cesium thallium chromium fluoride Cs2TlCrF6 in Fm-3m | HSEsol | volume 19 Å^3/atom
Ti-W compound Ti2W5 in C2/m | MACE-MPA-0 (machine-learned potential) | volume 16 Å^3/atom